First-principles data

DD-r2SCAN predicts that a substitutional O impurity complexed with a substitutional O impurity in diamond (carbon) (ground-state configuration in each charge state) has a (+2/+1) CTL above the VBM of 1.58 eV, a pressure coefficient of the (+2/+1) charge transition level with respect to the valence band edge of 10 meV/GPa and a pressure coefficient of the (+2/+1) transition level relative to the conduction band, as depth below the CBM of -4 meV/GPa.